## hexagonal Eu3PPt3Si2 in P-62m, hexagonal
r2SCAN+rVV10 results
shear modulus: 39 GPa
Young's modulus: 104 GPa

## PaPtSi in P-6m2
PBE results
formation energy: -1.0 eV per atom